Relaxed structures from a DFT study of SiH2Cl adsorbed on Co/Si-terminated CoSi(100) precovered with 1.9 (Cp) per nm²

They can include metastable forms and reference structures, such as a clean host or a free molecule. Learned potentials proposed many of the starting structures, and made any amorphous part.

A slab (C15ClCo64H17Si65), relaxed in rev-vdW-DF2 with the first 64 atoms held:
162
Lattice="12.4992 0 0 0 12.4992 0 0 0 22.5" pbc="T T F"
Co 0 2.219 6
Co 6.25 2.219 6
Co 3.125 5.344 6
Co 9.374 5.344 6
Co 0 8.469 6
Co 6.25 8.469 6
Co 3.125 11.594 6
Co 9.374 11.594 6
Si 0.983 0 6.055
Si 7.232 0 6.055
Si 4.107 3.125 6.055
Si 10.357 3.125 6.055
Si 0.983 6.25 6.055
Si 7.232 6.25 6.055
Si 4.107 9.374 6.055
Si 10.357 9.374 6.055
Si 4.687 0.58 6.874
Si 10.937 0.58 6.874
Co 2.468 1.562 6.929
Co 8.718 1.562 6.929
Si 1.562 3.704 6.874
Si 7.812 3.704 6.874
Co 5.593 4.687 6.929
Co 11.842 4.687 6.929
Si 4.687 6.829 6.874
Si 10.937 6.829 6.874
Co 2.468 7.812 6.929
Co 8.718 7.812 6.929
Si 1.562 9.954 6.874
Si 7.812 9.954 6.874
Co 5.593 10.937 6.929
Co 11.842 10.937 6.929
Co 4.687 2.468 8.21
Co 10.937 2.468 8.21
Co 1.562 5.593 8.21
Co 7.812 5.593 8.21
Co 4.687 8.718 8.21
Co 10.937 8.718 8.21
Co 1.562 11.842 8.21
Co 7.812 11.842 8.21
Si 0.58 1.562 8.264
Si 6.829 1.562 8.264
Si 3.704 4.687 8.264
Si 9.954 4.687 8.264
Si 0.58 7.812 8.264
Si 6.829 7.812 8.264
Si 3.704 10.937 8.264
Si 9.954 10.937 8.264
Co 5.344 0 9.139
Co 11.594 0 9.139
Si 3.125 0.983 9.084
Si 9.374 0.983 9.084
Co 2.219 3.125 9.139
Co 8.469 3.125 9.139
Si 0 4.107 9.084
Si 6.25 4.107 9.084
Co 5.344 6.25 9.139
Co 11.594 6.25 9.139
Si 3.125 7.232 9.084
Si 9.374 7.232 9.084
Co 2.219 9.374 9.139
Co 8.469 9.374 9.139
Si 0 10.357 9.084
Si 6.25 10.357 9.084
Co 0.005 2.209 10.42
Co 6.264 2.223 10.415
Co 3.142 5.346 10.423
Co 9.389 5.344 10.415
Co 0.014 8.48 10.421
Co 6.258 8.481 10.43
Co 3.146 11.589 10.427
Co 9.399 11.596 10.421
Si 7.236 0.008 10.489
Si 4.109 3.121 10.485
Si 10.351 3.109 10.494
Si 0.973 6.257 10.472
Si 7.242 6.254 10.49
Si 4.116 9.385 10.491
Si 10.364 9.368 10.496
Si 0.985 12.493 10.489
Si 4.708 0.562 11.329
Co 2.473 1.515 11.319
Co 8.72 1.535 11.32
Si 1.56 3.674 11.274
Si 7.808 3.708 11.282
Co 5.6 4.693 11.327
Co 11.831 4.67 11.332
Si 4.721 6.833 11.292
Si 10.952 6.799 11.344
Co 2.466 7.817 11.294
Co 8.741 7.779 11.312
Si 1.59 9.931 11.318
Si 7.829 9.953 11.288
Si 10.953 0.54 11.354
Co 5.606 10.936 11.367
Co 11.868 10.917 11.354
Co 4.699 2.448 12.572
Co 10.937 2.426 12.591
Co 1.561 5.574 12.561
Co 7.863 5.63 12.611
Co 10.972 8.692 12.593
Co 1.616 11.823 12.599
Co 7.881 11.882 12.595
Co 4.789 8.721 12.662
Si 3.735 4.609 12.836
Si 9.974 4.678 12.835
Si 6.894 7.777 12.839
Si 9.993 10.937 12.836
Si 3.717 10.964 12.802
Si 0.573 1.494 12.854
Si 6.831 1.538 12.863
Si 0.586 7.761 12.884
Co 2.178 3.074 13.345
Co 8.43 3.118 13.349
Si 3.119 7.033 13.277
Si 0.07 3.979 13.439
Co 8.477 9.351 13.354
Si 6.323 4.063 13.453
Co 5.276 6.194 13.49
Si 0.134 10.22 13.473
Si 6.405 10.311 13.484
Si 3.165 0.965 13.562
Si 9.396 0.975 13.591
Co 11.646 6.095 13.55
Si 9.429 7.208 13.594
Co 2.338 9.214 13.569
Co 11.677 12.31 13.58
Co 5.369 12.385 13.566
Si 4.188 8.831 14.81
H 2.467 9.32 15.138
C 10.684 12.157 15.433
C 10.72 5.949 15.45
C 4.374 12.395 15.47
C 9.598 0.688 15.57
C 3.311 0.944 15.572
H 10.579 4.885 15.637
C 9.592 6.929 15.588
H 10.49 11.101 15.615
C 11.924 0.31 15.676
C 5.628 0.526 15.671
C 11.931 6.662 15.668
H 4.147 11.358 15.697
Cl 4.869 6.909 15.784
H 0.399 6.203 15.867
H 4.745 9.644 15.933
H 0.352 12.289 15.919
H 6.548 12.494 15.913
H 8.642 0.39 16.013
H 2.348 0.687 16.023
C 5.373 1.914 16.016
C 4.025 2.152 16
H 8.627 6.597 15.989
C 11.638 1.676 16.086
C 10.287 1.883 16.081
C 11.586 8.013 16.075
C 10.224 8.153 16.089
H 6.146 2.648 16.242
H 3.546 3.116 16.179
H 12.396 2.417 16.341
H 9.778 2.821 16.307
H 12.314 8.786 16.32
H 9.67 9.065 16.321

A slab (C15ClCo64H17Si65), relaxed in rev-vdW-DF2 with the first 64 atoms held:
162
Lattice="12.4992 0 0 0 12.4992 0 0 0 22.5" pbc="T T F"
Co 0 2.219 6
Co 6.25 2.219 6
Co 3.125 5.344 6
Co 9.374 5.344 6
Co 0 8.469 6
Co 6.25 8.469 6
Co 3.125 11.594 6
Co 9.374 11.594 6
Si 0.983 0 6.055
Si 7.232 0 6.055
Si 4.107 3.125 6.055
Si 10.357 3.125 6.055
Si 0.983 6.25 6.055
Si 7.232 6.25 6.055
Si 4.107 9.374 6.055
Si 10.357 9.374 6.055
Si 4.687 0.58 6.874
Si 10.937 0.58 6.874
Co 2.468 1.562 6.929
Co 8.718 1.562 6.929
Si 1.562 3.704 6.874
Si 7.812 3.704 6.874
Co 5.593 4.687 6.929
Co 11.842 4.687 6.929
Si 4.687 6.829 6.874
Si 10.937 6.829 6.874
Co 2.468 7.812 6.929
Co 8.718 7.812 6.929
Si 1.562 9.954 6.874
Si 7.812 9.954 6.874
Co 5.593 10.937 6.929
Co 11.842 10.937 6.929
Co 4.687 2.468 8.21
Co 10.937 2.468 8.21
Co 1.562 5.593 8.21
Co 7.812 5.593 8.21
Co 4.687 8.718 8.21
Co 10.937 8.718 8.21
Co 1.562 11.842 8.21
Co 7.812 11.842 8.21
Si 0.58 1.562 8.264
Si 6.829 1.562 8.264
Si 3.704 4.687 8.264
Si 9.954 4.687 8.264
Si 0.58 7.812 8.264
Si 6.829 7.812 8.264
Si 3.704 10.937 8.264
Si 9.954 10.937 8.264
Co 5.344 0 9.139
Co 11.594 0 9.139
Si 3.125 0.983 9.084
Si 9.374 0.983 9.084
Co 2.219 3.125 9.139
Co 8.469 3.125 9.139
Si 0 4.107 9.084
Si 6.25 4.107 9.084
Co 5.344 6.25 9.139
Co 11.594 6.25 9.139
Si 3.125 7.232 9.084
Si 9.374 7.232 9.084
Co 2.219 9.374 9.139
Co 8.469 9.374 9.139
Si 0 10.357 9.084
Si 6.25 10.357 9.084
Co 0.02 2.224 10.426
Co 6.247 2.226 10.44
Co 3.147 5.339 10.426
Co 9.397 5.351 10.416
Co 0.007 8.466 10.419
Co 6.256 8.479 10.423
Co 3.137 11.589 10.419
Co 9.388 11.587 10.411
Si 0.976 0.002 10.478
Si 4.114 3.133 10.499
Si 10.366 3.121 10.486
Si 0.985 6.248 10.491
Si 7.231 6.263 10.487
Si 4.106 9.372 10.504
Si 10.352 9.361 10.492
Si 7.237 12.496 10.485
Si 10.951 0.545 11.341
Si 4.699 0.596 11.289
Co 2.495 1.544 11.278
Co 8.747 1.525 11.291
Si 1.578 3.687 11.302
Si 7.829 3.71 11.272
Co 11.859 4.677 11.342
Co 2.474 7.765 11.321
Co 8.717 7.786 11.32
Si 1.565 9.93 11.279
Si 7.805 9.952 11.284
Co 11.837 10.92 11.336
Co 5.606 4.677 11.359
Si 4.701 6.803 11.351
Si 10.951 6.799 11.351
Co 5.583 10.962 11.354
Co 10.95 2.441 12.579
Co 1.622 5.587 12.599
Co 7.883 5.63 12.586
Co 4.696 8.7 12.603
Co 10.939 8.687 12.59
Co 1.58 11.839 12.578
Co 7.862 11.868 12.601
Co 4.746 2.451 12.745
Si 6.917 1.517 12.763
Si 3.728 4.677 12.837
Si 9.992 4.685 12.83
Si 9.97 10.924 12.831
Si 0.565 1.516 12.86
Si 0.58 7.755 12.862
Si 6.83 7.782 12.864
Si 3.739 10.887 12.886
Si 3.098 0.856 13.344
Co 8.473 3.095 13.331
Co 2.188 9.331 13.347
Co 2.219 3.023 13.402
Co 8.424 9.365 13.355
Si 0.083 10.234 13.443
Si 0.11 3.988 13.453
Si 6.404 4.053 13.46
Si 6.321 10.31 13.469
Co 11.643 12.341 13.547
Co 5.326 12.473 13.537
Si 9.426 0.95 13.583
Co 5.397 6.102 13.564
Co 11.659 6.083 13.565
Si 3.16 7.204 13.587
Si 9.4 7.226 13.585
Si 5.121 1.743 14.904
H 5.405 0.011 15.112
C 4.423 5.937 15.447
C 10.676 5.921 15.431
C 10.714 12.202 15.446
C 9.584 0.683 15.578
H 4.229 4.882 15.643
H 10.49 4.863 15.61
C 9.585 6.945 15.568
C 3.334 6.964 15.575
H 10.572 11.138 15.632
C 11.924 0.415 15.668
C 5.657 6.599 15.678
C 11.911 6.582 15.671
H 6.232 2.224 15.79
H 0.344 6.069 15.903
H 6.59 6.087 15.908
H 0.393 12.458 15.869
H 8.621 0.352 15.983
H 8.626 6.643 16.002
H 2.374 6.667 16.012
C 11.578 1.768 16.066
C 10.216 1.911 16.073
C 11.618 7.945 16.084
C 5.367 7.967 16.073
C 10.265 8.143 16.081
C 4.016 8.17 16.066
Cl 3.467 2.05 16.248
H 12.307 2.541 16.313
H 9.663 2.823 16.302
H 6.123 8.715 16.314
H 12.373 8.688 16.342
H 3.511 9.117 16.265
H 9.75 9.077 16.31

A slab (C15ClCo64H17Si65), relaxed in rev-vdW-DF2 with the first 64 atoms held:
162
Lattice="12.4992 0 0 0 12.4992 0 0 0 22.5" pbc="T T F"
Co 0 2.219 6
Co 6.25 2.219 6
Co 3.125 5.344 6
Co 9.374 5.344 6
Co 0 8.469 6
Co 6.25 8.469 6
Co 3.125 11.594 6
Co 9.374 11.594 6
Si 0.983 0 6.055
Si 7.232 0 6.055
Si 4.107 3.125 6.055
Si 10.357 3.125 6.055
Si 0.983 6.25 6.055
Si 7.232 6.25 6.055
Si 4.107 9.374 6.055
Si 10.357 9.374 6.055
Si 4.687 0.58 6.874
Si 10.937 0.58 6.874
Co 2.468 1.562 6.929
Co 8.718 1.562 6.929
Si 1.562 3.704 6.874
Si 7.812 3.704 6.874
Co 5.593 4.687 6.929
Co 11.842 4.687 6.929
Si 4.687 6.829 6.874
Si 10.937 6.829 6.874
Co 2.468 7.812 6.929
Co 8.718 7.812 6.929
Si 1.562 9.954 6.874
Si 7.812 9.954 6.874
Co 5.593 10.937 6.929
Co 11.842 10.937 6.929
Co 4.687 2.468 8.21
Co 10.937 2.468 8.21
Co 1.562 5.593 8.21
Co 7.812 5.593 8.21
Co 4.687 8.718 8.21
Co 10.937 8.718 8.21
Co 1.562 11.842 8.21
Co 7.812 11.842 8.21
Si 0.58 1.562 8.264
Si 6.829 1.562 8.264
Si 3.704 4.687 8.264
Si 9.954 4.687 8.264
Si 0.58 7.812 8.264
Si 6.829 7.812 8.264
Si 3.704 10.937 8.264
Si 9.954 10.937 8.264
Co 5.344 0 9.139
Co 11.594 0 9.139
Si 3.125 0.983 9.084
Si 9.374 0.983 9.084
Co 2.219 3.125 9.139
Co 8.469 3.125 9.139
Si 0 4.107 9.084
Si 6.25 4.107 9.084
Co 5.344 6.25 9.139
Co 11.594 6.25 9.139
Si 3.125 7.232 9.084
Si 9.374 7.232 9.084
Co 2.219 9.374 9.139
Co 8.469 9.374 9.139
Si 0 10.357 9.084
Si 6.25 10.357 9.084
Co 0.016 2.224 10.424
Co 6.258 2.21 10.416
Co 3.126 5.338 10.44
Co 9.388 5.35 10.42
Co 0.003 8.475 10.411
Co 6.275 8.48 10.424
Co 3.14 11.59 10.421
Co 9.394 11.593 10.417
Si 0.983 0.002 10.489
Si 7.232 0.004 10.477
Si 4.103 3.108 10.496
Si 10.354 3.121 10.489
Si 0.986 6.236 10.498
Si 7.245 6.254 10.492
Si 4.118 9.378 10.483
Si 10.354 9.376 10.492
Si 4.69 0.548 11.344
Si 10.943 0.546 11.337
Co 2.467 1.526 11.321
Co 8.712 1.531 11.317
Si 1.57 3.709 11.298
Si 7.813 3.696 11.28
Co 5.611 4.653 11.296
Co 11.854 4.678 11.337
Si 4.726 6.817 11.281
Si 10.936 6.806 11.315
Co 2.503 7.78 11.316
Si 1.595 9.94 11.309
Si 7.846 9.94 11.312
Co 5.591 10.939 11.333
Co 11.85 10.933 11.341
Co 8.737 7.793 11.366
Co 4.696 2.435 12.595
Co 10.927 2.428 12.571
Co 7.871 5.604 12.591
Co 4.76 8.741 12.601
Co 10.928 8.701 12.6
Co 1.608 11.842 12.601
Co 7.856 11.861 12.573
Co 1.668 5.656 12.72
Si 0.543 7.853 12.653
Si 6.886 7.796 12.822
Si 9.953 10.92 12.826
Si 0.581 1.494 12.857
Si 6.827 1.515 12.859
Si 3.784 4.627 12.872
Si 9.995 4.668 12.874
Si 3.7 10.89 12.855
Co 8.438 3.097 13.349
Co 2.166 3.112 13.369
Si 0.031 3.942 13.417
Si 6.336 4.035 13.437
Co 5.391 6.184 13.386
Si 3.328 7.143 13.413
Si 0.08 10.277 13.441
Si 6.364 10.292 13.421
Co 11.692 6.175 13.493
Co 2.184 9.228 13.461
Co 8.464 9.318 13.549
Si 3.145 0.952 13.574
Si 9.39 0.953 13.57
Si 9.469 7.102 13.646
Co 5.383 12.34 13.565
Co 11.623 12.351 13.564
Si 0.977 6.11 14.83
H 11.769 6.38 15.053
C 4.396 12.201 15.441
C 9.137 8.706 15.48
C 10.659 12.249 15.453
C 3.323 0.746 15.566
C 9.568 0.773 15.569
C 9.027 7.209 15.579
H 10.084 9.216 15.647
H 4.186 11.147 15.626
C 5.642 0.344 15.668
C 11.894 0.414 15.669
Cl 1.666 8.129 15.674
C 7.848 9.259 15.693
H 10.472 11.197 15.661
H 6.568 12.322 15.907
H 0.329 12.404 15.901
H 2.363 0.468 16.015
H 8.609 0.487 16.014
C 11.603 1.788 16.044
C 4.027 1.945 16.046
C 10.25 1.988 16.035
C 7.626 6.975 15.966
C 6.946 8.156 16.023
H 7.672 10.294 15.987
C 5.375 1.719 16.055
H 1.285 5.327 16.065
H 7.199 5.984 16.119
H 9.802 6.667 16.134
H 3.538 2.901 16.24
H 9.744 2.937 16.223
H 5.881 8.27 16.229
H 6.144 2.455 16.289
H 12.357 2.539 16.277
